Q: What does r2SCAN+rVV10 give for the reaction Co(CO)2* + H2 → CoH(CO)2* + H* (with that H on an atom that held the fragment) on TiN(111), with a full layer of O in the places of the next N, and H on one O in three, carrying the product of O-H* + CoCp(CO)2 → O-Co(CO)2* + CpH (0.93 nm² periodic slab model) (remark: the precursor's own reaction is doubtful)?
A: The newly formed H-O bond length in the product is 1.04 angstrom and the newly formed Co-H bond length in the product is 1.59 angstrom.

Q: What does r2SCAN+rVV10 give for the reaction MoO2(acac)* + H2 → (MoO2(acac)·H2)* (with its H-H bond parted) on hydroxylated monoclinic ZrO2(-111), with 4.5 bridging OH per nm², carrying the product of O-H* + MoO2(acac)2 → O-MoO2(acac)* + Hacac (1.33 nm² cell) (remark: its electronic state is in doubt)?
A: The length of the new H-O bond in the product (shorter of two) is 0.96 Å and the length of the new H-O bond in the product (longer of two) is 0.96 Å.

Q: What does r2SCAN+rVV10 give for the reaction C4H9S* → C4H8 + S* + H* at a full inhibitor layer of butanethiol (bound by BuSH → C4H9S* + H*; 0.8 per nm²) on adsorbate-free amorphous HfO₂ (1.19 nm² periodic slab model) (remark: one patch of a glass that a learned potential made)?
A: The newly formed H-O bond length in the product is 0.96 angstrom.

Task: estimate the r2SCAN+rVV10 result for the reaction MoO2Br* + H2 → MoHOBr(OH)* on amorphous TiO₂ surface of 4.1 OH/nm² carrying the O-MoO₂Br* product of the MoO₂Br₂ step O-H* + MoO₂Br₂ → O-MoO₂Br* + HBr (1.46 nm² periodic slab model) (remark: one patch of a glass that a learned potential made; the precursor's own reaction is doubtful).
Answer: newly formed H-O bond length in the product 0.97 angstrom and newly formed Mo-H bond length in the product 1.66 angstrom

Task: estimate the r2SCAN+rVV10 result for the reaction O-H* + RuO4 → O-RuO3(OH)* on amorphous InGaZnO4 with 6.9 OH per nm² (1.16 nm² cell) (remark: one patch of a glass that a learned potential made; the slab has a lower form).
Answer: newly formed H-O bond length in the product 0.97 angstrom and newly formed Ru-O bond length in the product 1.91 angstrom